Simulation summary

According to PET-OMat-S (machine-learned potential), CoTa₄P [#97] (remark: without LO-TO splitting) has an ω_max(Γ) of 380 cm^-1.

At the GGA-PBEsol level, CuScMg [#107] shows a C13 of 48.13 GPa, a C33 of 88.60 GPa, a C44 of 49.82 GPa, a directionally averaged bare plasma frequency of 5.146 eV, an unscreened plasma energy in the basal plane of 5.140 eV and a Drude plasma frequency for light polarized along c of 5.158 eV.

At the HSE12s+SOC level, HfIrAuIn [F-43m] (on the lattice of HfIrCuIn) shows a calculated E_gap of 0.0 eV.

At the r²SCAN level, GaGeAs [#166] (on the lattice of GaGeSb) shows a wavenumber of the lowest-lying optical phonon at the Brillouin zone centre (negative if imaginary) of 56.86 cm^-1.

At the r²SCAN-L level, MgZnCuInS4 [I-4] shows an enthalpy of mixing ΔH_mix from the I4̄2m end members Mg₂CuInS₄ and Zn₂CuInS₄ of 1.444 meV atom⁻¹.

According to r²SCAN0, ordered Sc₀.₆₂₅Al₀.₃₇₅N [#166] has a calculated E_gap of 2.5 eV.

According to GGA-PBEsol, In3Al2AsSb4 [R3m] has a wavenumber of the lowest-lying optical phonon at the Brillouin zone centre (negative if imaginary) of 26.80 cm^-1.

According to PET-MAD-S 1.6 (machine-learned potential), ZnTa₂C [#166] has a C44 of 94.09 GPa, a polycrystalline Poisson's ratio ν (Hill average) of 0.277, a longitudinal acoustic velocity (polycrystalline average) of 4.726 km/s, an isotropic aggregate V_S of 2.625 km/s and a Debye temperature from elastic constants of 360.9 K.

According to PET-OMat-S (machine-learned potential), ordered Ta₁.₅Nb₀.₅N [#156] has a bulk elastic modulus of 245 GPa.

At the rSCAN level, GaAgMgTe₃ [#8] (remark: doubtful) shows a directional harmonic mean hole mass ⟨1/m_h*⟩⁻¹ of 0.602 m₀.

At the M08-SO level, YNa₃P₂O₈ [#12] shows a calculated min. direct gap of 9.412 eV.

At the r²SCAN level, RhAl₂Au₃S₆ [#12] shows an atomic volume of 19 Å^3/atom.

At the GGA-PBEsol level, Co₂La₂O₃S₂ [#139] (remark: not the ground state) shows a ΔE_f of -2.0 eV atom⁻¹.

According to WC, AgMo₃ [#223] has a ΔE_f of 0.4 eV atom⁻¹.

According to SOGGA, MoNiSi [Imma] has a ΔE_f of -0.6 eV atom⁻¹.

According to r²SCAN, SrAg2PtGe [I4mm] has a ρ(300 K) of 24 μΩ cm.